Formula	Space group	Case	Theory	Result
rhombohedral WSSe	R3m, no. 160	-	PBE+D3(BJ)	E_f -0.74 eV/atom
monoclinic GeSi2N4	Cc, no. 9	-	PET-OMAD-S (machine-learned potential)	atomic volume 10.2 Å^3/atom
tetragonal BaTiO3	P4mm, no. 99	keeping the PbTiO3 lattice	DFT-PBE	mean distance to the closest neighbouring atom 2.044 Å
cubic Sn4GeC3	P-43m, no. 215	-	DFT-PBE	atomic volume 19.3 Å^3/atom